Calculated properties

With DFT-PBEsol, we obtain for ordered ZnS0.6Se0.4 in R-3m a near-Fermi-level density of states (DOS, window half-width ≈ 0.2 eV) of 0.199 states/eV per atom.
With r²SCAN+SOC, we obtain for Zr2MoCN in C2 an enthalpy of formation of -0.94 eV per atom.
With PET-MAD-S 1.6 (machine-learned potential), we obtain for Fr2AgScBr2Cl4 in I4/mmm a K0 of 26 GPa.
With MACE-MPA-0 (machine-learned potential), we obtain for KRhO2 in P-3m1 a VRH shear modulus G of 40.77 GPa, a Hill-averaged Young's modulus of 107.7 GPa, a C11 of 186.3 GPa, a C12 of 80.03 GPa, a C13 of 41.42 GPa and a C33 of 201.4 GPa.